DFT results

Task: estimate the evGW@r2SCAN result for SiBr2Cl [No. 12] (P = 1.5 GPa).
Answer: calculated bandgap energy 7.29 eV

When SrIn2O4 (tunnel structure, Pnma) is measured, the band gap is 3.6 eV.
Task: estimate the PBEsol result for SrIn2O4 [P21].
Answer: calculated bandgap energy 1.28 eV